Computed values

Task: estimate the GGA-PBEsol result for Ti₈V₃CrIr₄ in Pm-3m, no. 221.
Answer: excess enthalpy over a mechanical mixture of Fm-3m Ti₂CrIr and Fm-3m Ti₂VIr 1.902 meV/atom